Simulation summary

Q: What does LC-ωPBE-D3(BJ)/SMD//B3LYP-D4 give for water-induced Ta–O bond scission in aqueous TaO(OH)2-OTaO(OH)2 (a molecular model of Ta2O5) (6 further explicit waters, in pure water, hydrolysis) (remark: this method missed its lab check; the metal has fewer neighbors than in many solids, so may react far more easily than its film; the metal may hold too few waters; ωB97M-V's barriers on metals are below measured ones; forms with a further bridge, which can be much lower, were left out)?
A: The Gibbs free energy of activation ΔG‡ at 25 °C for the greatest climb from the reactants or any previously reached minimum is 66.0 kJ mol⁻¹ and the log10(k_Eyring/s⁻¹) per bond at 25 °C in pure water is 1.2.

Q: What does HSE06 ΔSCF on r²SCAN+rVV10 geometries give for an O atom (in HO4Ru; bonded to Ru, and to Ge of the surface) of reacted RuO4 (turned into HO4Ru (with H from the slab, on Ge)) on OH/H-terminated Ge(100)-(2×1) (one of each per dimer, all OH on the same side of the dimer row) (coverage 0.78 per nm²) (remark: its lab check passed, but had no case like this; other products may be lower)?
A: The EB(O 1s) (adsorbate-free surface E_vac = 0, calibrated to one experimental line) is 534.48 eV.

Q: What does r²SCAN on HSE06 geometries give for Sr_Hf in HfZrO4 (No. 7) (polar orthorhombic phase, Hf and Zr in alternate (001) planes, charge -1, spin 1/2, about C1 symmetry, nucleus: Zr with 7 O at 2.01 to 2.35 Å, 2.1 Å from the atom with the most spin) (remark: this charge is never the stable one)?
A: The quadrupolar coupling constant of ⁹¹Zr is -13.4 MHz and the net spin within the atom's Voronoi cell is -0.011 electrons.

Q: What does HSE06 on r²SCAN geometries give for a Ga atom (bonded to 4 O at 1.82 to 1.83 Å) in amorphous In-Ga-Zn oxide (In:Ga:Zn = 3:2:1) (defect-free, quenched sample 5) (remark: such values missed their lab check; a learned potential made the glass)?
A: The ⁷¹Ga quadrupole coupling C_Q (eQV_zz/h) is 8.2 MHz.

Task: estimate the r²SCAN on r²SCAN+rVV10 geometries result for a C atom (in C6O5W; bonded to O and W; C-O 1.15 Å, C-W 2.00 Å; one of 2 alike) of reacted W(CO)6 (split into C6O5W (on Si and Ti) and O (on Si and Ti)) on bare TiSi2 (001) substrate (C54 phase) (coverage 0.64 per nm²) (remark: the thin slab distorts; the surface is metastable, as it has a lower form; other products may be lower).
Answer: ground-state partial charge on C from Bader analysis 0.83 e and range of initial-state C 1s core-level shifts among like atoms (max − min) 0.14 eV

Q: What does DFT-LDA give for sphalerite-structure GaN:(Be,Si) with 4.17 at.% Be and 4.17 at.% Si relative to all cations (stress-free, one quasi-random Ga44Be2Si2N48 cell) (remark: not checked against measurements)?
A: The a lattice parameter is 4.423 Å.

Task: estimate the PBEsol + Landauer transport result for the B-decorated Σ5(001) twist GB in fcc-Ir (interstitial, 2.71 solute atoms per nm²) (remark: the same calculation in r2SCAN missed its lab check on pure metals' clean boundaries; may not be converged).
Answer: RA_doped − RA_clean 0.028 fΩ m², areal resistance 0.629 fΩ m², mean reflection coefficient for electrons 56.2 % and Landauer conductance divided by cross-sectional area 0.8936 ×10¹⁵ S/m²

Task: estimate the HSE06 hybrid DFT result for Ni_Ge in rutile GeO2 (charge -1, spin 1/2, about D2h symmetry, nucleus: O with 2 Ge at 1.85 to 1.88 Å and 1 Ni at 1.88 Å, 1.88 Å from the atom with the most spin, mean of 4 alike).
Answer: Np↑ − Np↓ in the atom's PAW sphere -0.013 electrons